Simulation summary

Compound & Symmetry & Theory & Result \\
\hline
BAlAs2 & P-3m1 & optB88-vdW & min. optical phonon freq. at Γ (imag. as negative) -253.4 cm-1 \\
Ga3Al3N3As2P & P31m & PET-OMat-S (machine-learned potential) & formation energy -0.31 eV atom⁻¹ \\